Calculated properties

Conduction electrons in WCaSrBaO6 in #2 was studied in r²SCAN + spin-orbit coupling, where its thermoelectric power (TEP) at 300 K with doping of 1e+18 per cubic centimetre equals -590 μV K⁻¹, its thermoelectric power (TEP) at 300 K with doping of 1e+19 per cubic centimetre equals -393 μV K⁻¹, its thermoelectric power (TEP) at 300 K with doping of 1e+20 per cubic centimetre equals -210 μV K⁻¹ and its thermoelectric power (TEP) at 300 K with doping of 1e+21 per cubic centimetre equals -80 μV K⁻¹.
CaF$_{5}$Fe in P2$_{1}$/c (calculated at 300 K) was studied in r²SCAN+U, where its phonon frequency at which cumulative κ$_{lat}$ reaches 50% of the total equals 44 1/cm and its phonon frequency at which cumulative κ$_{lat}$ reaches 90% of the total equals 309 1/cm.